* OH-terminated m-HfO$_{2}$(001) (7.6 bridging OH nm⁻²), F atom (in C4HF6; bonded to C; F-C 1.30 Å; one of 2 alike) of reacted hexafluorobutadiene (turned into C4HF6 (with H from the slab, on Hf and O)), adsorbed at an areal density of 0.95/nm²: PBEsol ΔSCF on r2SCAN+rVV10 geometries (remark: its lab check passed, but had no case like this; other products may be lower) F 1s binding energy (referenced to the vacuum level of the adsorbate-free surface, calibrated to one measured line) 694.08 eV
* pristine (101) facet of anatase TiO$_{2}$, F atom (bonded to C; one of 4 alike) of intact adsorbed hexafluorobutadiene, adsorbed at an areal density of 0.86/nm²: HSE06 ΔSCF on r2SCAN+rVV10 geometries (remark: its lab check passed, but had no case like this; at best metastable, as a reacted form is lower) F 1s binding energy (referenced to the vacuum level of the adsorbate-free surface, calibrated to one measured line) 694.53 eV
* OH/H-terminated Si(100)-(2×1) (one of each per dimer, all OH on the same side of the dimer row), F atom (bonded to Ta; F-Ta 1.90 Å; one of 4 alike) of intact adsorbed TaF5, adsorbed at an areal density of 0.85/nm²: HSE06 ΔSCF on r2SCAN+rVV10 geometries (remark: its lab check passed, but had no case like this; the surface is metastable, as it has a lower form) F 1s binding energy (referenced to the vacuum level of the adsorbate-free surface, calibrated to one measured line) 689.86 eV